At the r2SCAN level, Sc₅PSe₄ (I4/m, no. 87) shows a nearest neighbours (Sc–P) of 2.51 Å and a nearest neighbours (Sc–Se) of 2.72 Å.
At the r2SCAN level, CrRu₆Al₅ (Cmmm, no. 65) shows a nearest neighbours (Cr–Ru) of 2.54 Å and a nearest neighbours (Ru–Al) of 2.55 Å.
At the r2SCAN level, Cs₃Pr(PO₄)₂ (P3̄m1, no. 164) shows a nearest neighbours (P–O) of 1.52 Å, a nearest neighbours (Pr–O) of 2.38 Å and a nearest neighbours (Cs–O) of 2.91 Å.
At the r2SCAN level, ordered Hf₀.₅Ti₀.₅Nb₂ (P1̄, no. 2) shows a nearest neighbours (Nb–Nb) of 2.54 Å, a nearest neighbours (Ti–Nb) of 2.80 Å and a nearest neighbours (Hf–Nb) of 2.84 Å.
According to r2SCAN, Sc3ZrZn2 (P4/mmm) has a nearest neighbours (Sc–Zn) of 2.87 Å and a nearest neighbours (Sc–Zr) of 3.23 Å.
At the r²SCAN+rVV10 level, Cs₃Bi₂ScS₆ (C2/m, no. 12) shows a nearest neighbours (Sc–S) of 2.64 Å, a nearest neighbours (Bi–S) of 2.83 Å and a nearest neighbours (Cs–S) of 3.40 Å.
According to r2SCAN, La₂Zn (I4/mmm, no. 139) has a nearest neighbours (La–Zn) of 3.23 Å.
At the r2SCAN level, Sr₂RhC₂ (P3̄m1, no. 164) shows a nearest neighbours (C–C) of 1.30 Å, a nearest neighbours (Rh–C) of 2.01 Å and a nearest neighbours (Sr–C) of 2.82 Å.
According to r2SCAN, CsMn₄As₃ (P4/mmm, no. 123) has a nearest neighbours (Mn–As) of 2.52 Å and a nearest neighbours (Cs–As) of 3.83 Å.
According to r2SCAN, YBiO₂S (P3m1, no. 156) has a nearest neighbours (Y–O) of 2.28 Å, a nearest neighbours (Bi–O) of 2.33 Å and a nearest neighbours (Y–S) of 2.87 Å.
According to r2SCAN, Ca2Pd5Sn3 (Cmc21) has a nearest neighbours (Pd–Sn) of 2.59 Å, a nearest neighbours (Ca–Pd) of 2.99 Å and a nearest neighbours (Ca–Sn) of 3.06 Å.
At the r2SCAN level, Sr2Au4InGa3 (P-4m2) shows a nearest neighbours (Au–Ga) of 2.56 Å, a nearest neighbours (Au–In) of 2.75 Å and a nearest neighbours (Sr–Au) of 3.43 Å.
At the r2SCAN level, Ba₆Ca₅ (Immm, no. 71) shows a nearest neighbours (Ba–Ca) of 3.93 Å and a nearest neighbours (Ca–Ca) of 3.94 Å.
According to r2SCAN, Ag8Ga2Al3 (C2/m) has a nearest neighbours (Ag–Al) of 2.53 Å and a nearest neighbours (Ag–Ga) of 2.58 Å.
According to r²SCAN+rVV10, Al₂S₃ (Cmc2₁, no. 36) has a nearest neighbours (Al–S) of 2.21 Å.
At the r2SCAN level, Zr₄Co₂Ga₅ (P2/m, no. 10) shows a nearest neighbours (Co–Co) of 2.56 Å, a nearest neighbours (Co–Ga) of 2.56 Å, a nearest neighbours (Zr–Co) of 2.60 Å and a nearest neighbours (Ga–Ga) of 2.65 Å.
At the r2SCAN level, Gd₂GeO₄(CO₃) (P1̄, no. 2) shows a nearest neighbours (C–O) of 1.28 Å, a nearest neighbours (Ge–O) of 1.73 Å and a nearest neighbours (Gd–O) of 2.26 Å.
At the r2SCAN level, YPd₉Zn₂ (P4/mmm, no. 123) shows a nearest neighbours (Pd–Zn) of 2.70 Å, a nearest neighbours (Pd–Pd) of 2.71 Å and a nearest neighbours (Y–Pd) of 2.83 Å.
According to r2SCAN, MgCoSn₄ (P4/mmm, no. 123) has a nearest neighbours (Co–Sn) of 2.68 Å and a nearest neighbours (Mg–Sn) of 3.08 Å.
According to r²SCAN+rVV10, C₄H₄N₄O₂ (Pccn, no. 56) has a nearest neighbours (H–N) of 1.02 Å, a nearest neighbours (C–H) of 1.08 Å, a nearest neighbours (O–N) of 1.23 Å, a nearest neighbours (C–N) of 1.32 Å and a nearest neighbours (C–C) of 1.39 Å.
At the r²SCAN+U level, RbK₂Ni₂F₇ (I4/mmm, no. 139) shows a nearest neighbours (Ni–F) of 1.99 Å, a nearest neighbours (K–F) of 2.62 Å and a nearest neighbours (Rb–F) of 2.86 Å.
According to r2SCAN, LaRuSn2 (Cmcm) has a nearest neighbours (Ru–Sn) of 2.55 Å and a nearest neighbours (La–Sn) of 3.45 Å.
At the r2SCAN level, Li₃ScTi₂S₆ (P1̄, no. 2) shows a nearest neighbours (Ti–S) of 2.44 Å, a nearest neighbours (Sc–S) of 2.52 Å and a nearest neighbours (Li–S) of 2.55 Å.
According to r2SCAN, Am₅CmN₆ (C2/m, no. 12) has a nearest neighbours (Am–N) of 2.48 Å and a nearest neighbours (Cm–N) of 2.52 Å.